Simulation summary

Cu2Sc2Ge4O13 in P21/m, at 600 K | DFT (r2SCAN) | cubic anharmonicity of the forces at classical thermal amplitudes as a percentage of the harmonic term 21 | percentage contribution of four-phonon processes to the scattering of heat-carrying phonons 25 | percentage contribution of tunneling to thermal conductivity 40
Ca3C3Se in P-6m2, holes | HSE06+SOC | Seebeck coefficient (1e+18 cm⁻³ doping, 900 K) 661 μV/K | Seebeck coefficient (1e+19 cm⁻³ doping, 900 K) 463 μV/K | Seebeck coefficient (1e+20 cm⁻³ doping, 900 K) 271 μV/K | Seebeck coefficient (1e+21 cm⁻³ doping, 900 K) 109 μV/K